Computed values

1. Mg2Ag3Al [Cmmm, #65]: DFT-r2SCAN absorption of a small sphere in water (400 to 700 nm) 10 μm²/μm³, absorption of a small sphere in water (700 to 1350 nm) 5.2 μm²/μm³
2. Ni2ZnGa4 [R-3m, #166]: DFT-r2SCAN width of hyperbolic range 0.00 eV, mean interband ε2 from 800 to 2500 nm 43
3. Sr2MnRh4Ge3 [P-4m2]: DFT-r2SCAN elastic constant (C11) 174 GPa, elastic constant (C12) 79.1 GPa, elastic constant (C13) 92.1 GPa, elastic constant (C33) 156 GPa, elastic constant (C44) 51.6 GPa, elastic constant (C66) 55.8 GPa
4. MgV4S8 [P-1]: r2SCAN shifted to the HSE06 gap calculated onset above band gap 0.14 eV, onset of direct absorption at 10 per μm 1.60 eV, direct absorption at 589 nm 34 per μm, efficiency of an ideal solar cell 0.5 μm thick by direct absorption 27.0 %
5. VO(SeO3)·H2O [P-1, #2]: DFT-HSE06 calculated least direct gap 3.76 eV
6. CoRh5Ir6 [Immm, #71]: DFT-r2SCAN field gradient Vzz (Co) 0.55 ×10²¹ V/m², field gradient's asymmetry (Co) 0.53, quadrupole coupling size (Co) 5.56 MHz, highest NQR line (Co) 1.16 MHz
7. KLaFe(CN)6 [P-31c, #163]: DFT-r2SCAN field gradient Vzz (N) -5.21 ×10²¹ V/m², field gradient's asymmetry (N) 0.04, quadrupole coupling size (N) 2.57 MHz, highest NQR line (N) 1.95 MHz
8. C15H11ClN4 [P-1]: r2SCAN+rVV10 shifted to the HSE06 gap refractive index at long wavelengths 2.03, electronic permittivity 4.11, refractive index at 589 nm 2.24, birefringence at long wavelengths 0.897, birefringence at 589 nm 1.285, onset of direct absorption at 1 per μm 2.84 eV
9. Sr2TmWO6 [C2/m, #12]: r2SCAN+U net moment without 4f moments 0.00 μB per formula unit
10. YRhAg2 [I4/mmm]: DFT-r2SCAN interband ε2 (3 eV) 14, interband ε2 (5 eV) 6.6
11. Ti2VNi12Al [P-6m2, #187]: DFT-r2SCAN colour CIELAB (L*) 85, colour CIELAB (a*) 0.00, colour CIELAB (b*) 1, colour CIELAB (C*) 1
12. HfZrGe2 [Pmc21]: DFT-r2SCAN shear modulus 73.9 GPa, Young's modulus 188 GPa, Poisson ratio 0.27, density 9.33 g/cm³, hydrostatic bulk modulus 135 GPa, universal anisotropy index 0.78
13. Cs2Li2GeS4 [P-1, #2]: r2SCAN+rVV10 shifted to the HSE06 gap refractive index at long wavelengths 1.98, electronic permittivity 3.92, refractive index at 589 nm 2.04, birefringence at long wavelengths 0.032, birefringence at 589 nm 0.037, Abbe number 22
14. TlAg2HfCl8 [P-1, #2]: r2SCAN+rVV10 volume 26 Å³/atom
15. MgRuIr6 [P4/mmm]: DFT-r2SCAN mean Bader charge (Mg) 1.64 e, mean Bader charge (Ru) 0.45 e, mean Bader charge (Ir) -0.35 e
16. Cs2PdWSe4 [Fddd, #70]: r2SCAN+rVV10 energy above hull 14 meV/atom, cohesive energy 4.06 eV/atom, density 5.61 g/cm³, formation energy with spin-orbit coupling -0.906 eV/atom
17. RbTlAgF6 [C2, #5]: DFT-r2SCAN energy above hull 59 meV/atom, cohesive energy 3.21 eV/atom, density 4.75 g/cm³, formation energy with spin-orbit coupling -1.978 eV/atom
18. Na3AmF6 [P21/c]: DFT-r2SCAN mean Bader charge (Na) 0.91 e, mean Bader charge (Am) 2.25 e, mean Bader charge (F) -0.83 e
19. Ta4NbIn [C2/m, #12]: DFT-r2SCAN unscreened plasma energy of free electrons 3.53 eV, least unscreened plasma energy over polarisations 2.91 eV, lowest plasmon 20.28 eV, sunlight absorbed by an opaque piece 40 %, daylight through a 10 nm film 19 %, width of hyperbolic range 0.00 eV
20. Y4Ir7Sn6 [Im-3m, #229]: DFT-r2SCAN interband ε2 (0.5 eV) 32, interband ε2 (0.75 eV) 12, interband ε2 (1 eV) 9.9, interband ε2 (1.25 eV) 12, interband ε2 (1.5 eV) 13, interband ε2 (2 eV) 27
21. Hf2TiSe6 [C2/m, #12]: r2SCAN+rVV10 elastic constant (C44) 29.3 GPa, elastic constant (C55) 33.6 GPa, elastic constant (C66) 23.5 GPa, elastic constant (C15) 15.4 GPa, elastic constant (C25) 8.3 GPa, elastic constant (C35) 27.3 GPa
22. Y6ZrO12 [R-3]: DFT-r2SCAN bulk over shear modulus 2.15, longitudinal sound speed 7.05 km/s, transverse sound speed 3.78 km/s, mean sound speed 4.22 km/s, Debye temperature 524 K, minimum lattice thermal conductivity 1.4 W/(m K)
23. YCmZr2O7 [Imma, #74]: DFT-r2SCAN electron mass (along a) 0.71 m_e, electron mass (along c) 0.71 m_e, electron mass (along b) 0.73 m_e
24. thortveitite-type Mg2As2O7 [C2/m, #12]: r2SCAN with spin–orbit coupling valence spin splitting 0.00 meV, valence spin splitting coefficient α 0.00 eV Å, conduction spin splitting 0.00 meV, conduction spin splitting coefficient α 0.00 eV Å
25. NbPd8Zn2 [C2/m, #12]: DFT-r2SCAN states at the Fermi level per eV per atom of its element (Nb 4d) 1.53, states at the Fermi level per eV per atom of its element (Pd 4d) 0.35, states at the Fermi level per eV per atom of its element (Zn 3d) 0.012
26. Y5Pd2Ga4 [Pbam]: DFT-r2SCAN mean Bader basin volume (Y) 16.5 Å³, mean Bader basin volume (Pd) 24.6 Å³, mean Bader basin volume (Ga) 27.6 Å³
27. RbPbGaTe3 [Cmcm, #63]: r2SCAN+rVV10 band centre from the valence band top (filled shells, Ga 4s) -6.89 eV, electrons per atom (filled shells, Ga 4p) 1.9, electrons per atom (filled shells, Te 5s) 1.7, band centre from the valence band top (filled shells, Te 5s) -10.77 eV, electrons per atom (filled shells, Te 5p) 4.5, band centre from the valence band top (filled shells, Te 5p) -2.12 eV
28. CaCrP2O7 [P2_1/c, #14]: DFT-HSE06 calculated band gap 3.9 eV
29. CrTiO3 [P1, #1]: r2SCAN+U bulk over shear modulus 2.22, longitudinal sound speed 8.47 km/s, transverse sound speed 4.49 km/s, mean sound speed 5.02 km/s, Debye temperature 688 K, minimum lattice thermal conductivity 2.1 W/(m K)
30. Sn2OF2 [C2/m, #12], 119Sn Mössbauer parameters: r2SCAN+rVV10 mean isomer shift against CaSnO3 or SnO2 3.14 mm/s
31. GdHCl2 [P63/mmc]: r2SCAN+rVV10 shifted to the HSE06 gap refractive index at long wavelengths 1.92, electronic permittivity 3.68, refractive index at 589 nm 1.95, birefringence at long wavelengths 0.110, birefringence at 589 nm 0.121, Abbe number 39
32. KLiAl2Cl8 [R-3, #148]: r2SCAN+rVV10 mean Bader basin volume (K) 23.4 Å³, mean Bader basin volume (Li) 3.8 Å³, mean Bader basin volume (Al) 4.5 Å³, mean Bader basin volume (Cl) 32.1 Å³